When TiSiC₂ in P-4m2 (at 6 GPa) is calculated with HSE06, the calculated band gap is 1.5 eV.

We ran r²SCAN on CsKNa₂Te₂ in P4mm and found that its lowest optical phonon at the zone centre (negative if imaginary) is 51.25 cm⁻¹.

When Au₂CdSiTe₄ in I-42m is calculated with r²SCAN, the formation energy is -0.2 eV per atom.

We ran LDA on Zr2Te in P63/mmc and found that its lowest optical phonon at the zone centre (negative if imaginary) is 70.06 cm⁻¹.